formula  symmetry  theory  remark  surface-to-bulk band gap ratio (semilocal DFT) [%]
YSc3O6  P21/m  derived from a search for surface states (r²SCAN)  -  88
sinhalite (MgAlBO₄)  -  derived from a search for surface states (r²SCAN)  may differ on a face or cut of like energy  61
ZnGaPS  R3m  derived from a search for surface states (r²SCAN)  -  92
YZnAsO  P4/nmm  derived from a search for surface states (r²SCAN)  -  77
AgCuAl₂Te₄  I-4  derived from a search for surface states (r²SCAN)  may differ on a face or cut of like energy  100
zinc-blende InP  F-43m  derived from a search for surface states (r²SCAN+rVV10)  -  100
Y₃GaO₆  Cmc2₁  derived from a search for surface states (r²SCAN)  -  91
CuMgInTe₃  C222₁  derived from a search for surface states (r²SCAN+rVV10)  may differ on a face or cut of like energy  94
zinc-blende cadmium telluride  F-43m  derived from a search for surface states (r²SCAN+rVV10)  -  100
Ag₂CdSiTe₄  I-4  derived from a search for surface states (r²SCAN+rVV10)  a learned potential puts a cut that couldn't be used 0.07 J/m² lower  87
Ag₂InBSe₄  I-4  derived from a search for surface states (r²SCAN)  -  100
Y₆WO₁₂  R-3  derived from a search for surface states (r²SCAN)  -  93
wurtzite-kesterite copper zinc silicon sulfide  -  derived from a search for surface states (r²SCAN)  -  95
Ca₃Hg₂Se₅  I-4m2  derived from a search for surface states (r²SCAN+rVV10)  -  100
cubic pyrochlore yttrium pyrogermanate  -  derived from a search for surface states (r²SCAN)  may differ on a face or cut of like energy; a learned potential puts a cut that couldn't be used 0.30 J/m² lower  72
InGa₂P₃  Cc  derived from a search for surface states (r²SCAN)  may differ on a face or cut of like energy  82
BaAg₂GeS₄  I-42m  derived from a search for surface states (r²SCAN)  may differ on a face or cut of like energy  100
Ag₂CdGeS₄  I-4  derived from a search for surface states (r²SCAN+rVV10)  a learned potential puts a cut that couldn't be used 0.11 J/m² lower  100
orthorhombic silver tantalate  -  derived from a search for surface states (r²SCAN)  may differ on a face or cut of like energy  85
lanthanum titanium oxynitride  I2₁2₁2₁  derived from a search for surface states (r²SCAN)  may differ on a face or cut of like energy  97
ZnBeTe₂  I-42d  derived from a search for surface states (r²SCAN)  may differ on a face or cut of like energy  94
YInN2  Pna21  derived from a search for surface states (r²SCAN)  may differ on a face or cut of like energy  70
Sc₃InS₆  Fdd2  derived from a search for surface states (r²SCAN+rVV10)  a learned potential puts a cut that couldn't be used 0.06 J/m² lower  95
BeGa₂S₄  I-42m  derived from a search for surface states (r²SCAN)  -  94
YAlN₂  Pna2₁  derived from a search for surface states (r²SCAN)  may differ on a face or cut of like energy  91
NaCl-type barium telluride  -  derived from a search for surface states (r²SCAN+rVV10)  -  97
Y₄O₄S₃  Amm2  derived from a search for surface states (r²SCAN)  -  84
ordered ZnSn₀.₅Si₀.₅P₂  I-4  derived from a search for surface states (r²SCAN)  may differ on a face or cut of like energy  57
LaScTeO₆  P-31c  derived from a search for surface states (r²SCAN)  -  69
HfSe₂S  P2₁/m  derived from a search for surface states (r²SCAN)  -  91
monazite-type strontium chromate  -  derived from a search for surface states (r²SCAN)  may differ on a face or cut of like energy  95